a-HfO2/a-InGa3Zn2O8 interface with a nearby oxygen vacancy, 0.1 Å into the amorphous HfO2 from interface 2; DFT (r2SCAN) (remark: one site in one model; shallow levels aren't counted; the defect moves or rebonds away from this site; a lower structure may be missing); Fermi-level-independent charge state in the band gap of amorphous InGa3Zn2O8: 2 e